First-principles data

According to DFT-PBEsol, TiCo2Ge (P42/mmc, #131) has a density of states within about 0.4 eV of the Fermi level of 0.922 states/eV per atom, a spin polarisation near the Fermi level of -0.86 %, a highest zone-centre vibration of the computed cell of 322.8 cm⁻¹, a largest spin moment on one atom of 0.744 μB and an energy relative to the Fm-3m order of 182.0 meV/atom.

At the DFT (LDA) level, Mn2ReAl5 (Amm2, #38) shows a density of states within about 0.4 eV of the Fermi level of 0.605 states/eV per atom, a spin polarisation near the Fermi level of -10.45 % and a largest spin moment on one atom of 2.273 μB.

At the DFT-HSE06 level, CrRhPtPd (P4mm) (+3% biaxial strain in the (100) plane, other dimensions held) shows a density of states within about 0.4 eV of the Fermi level of 0.563 states/eV per atom and a largest spin moment on one atom of 3.344 μB.

At the r2SCAN+D3(BJ) level, Mg2Cu3ZnS6 (P2/m) shows a density of states within about 0.4 eV of the Fermi level of 0.343 states/eV per atom.

According to DFT-PBEsol, Ir3Rh3Pt2Al8 (Fmm2, #42) (Fmm2 ordering, 43% unlike pairs) has a density of states within about 0.4 eV of the Fermi level of 0.270 states/eV per atom and an energy relative to the Fmm2 order with 57% unlike pairs of -1.576 meV/atom.

At the BLYP level, UWB4 (Cmmm, #65) shows a density of states within about 0.4 eV of the Fermi level of 0.807 states/eV per atom and a spin polarisation near the Fermi level of 18.00 %.

According to GAM, LuIn2 (P6/mmm, #191) has a density of states within about 0.4 eV of the Fermi level of 0.443 states/eV per atom.

According to DFT (LDA), Ba3Sr3Ir3Al2Ga (Cm, #8) (+0.8% uniaxial strain parallel to [010]) has a density of states within about 0.4 eV of the Fermi level of 0.833 states/eV per atom.

At the DFT-r2SCAN level, NbW2Mo3Co7 (R3m, #160) shows a density of states within about 0.4 eV of the Fermi level of 1.063 states/eV per atom, a spin polarisation near the Fermi level of -22.39 % and a largest spin moment on one atom of 1.826 μB.

At the DFT-HSE06 level, AgAuCu2In8 (I4/mmm) shows a density of states within about 0.4 eV of the Fermi level of 0.314 states/eV per atom.

At the r2SCAN+SOC level, Bi5SiS5 (C2/m) shows a density of states within about 0.4 eV of the Fermi level of 0.280 states/eV per atom.

According to DFT-PBEsol, Fe5GaIn2 (P4/mmm) has a density of states within about 0.4 eV of the Fermi level of 0.945 states/eV per atom, a spin polarisation near the Fermi level of -48.35 % and a largest spin moment on one atom of 2.688 μB.

According to DFT-r2SCAN, Ba3TiAl2O9 (P-3m1, #164) has a density of states within about 0.4 eV of the Fermi level of 0.711 states/eV per atom.

At the DFT-HSE06 level, C10H8Br2F2Sb2Pd (P-1, #2) shows a density of states within about 0.4 eV of the Fermi level of 0.122 states/eV per atom.

According to DFT-PBEsol, Ir3Pb7 (Im-3m, #229) (in the Ir3Sn7 lattice) has a density of states within about 0.4 eV of the Fermi level of 0.445 states/eV per atom.

At the DFT (LDA) level, Nb2SSeTe2 (P3m1, #156) (P3m1 ordering, 4% unlike pairs) shows a density of states within about 0.4 eV of the Fermi level of 0.815 states/eV per atom.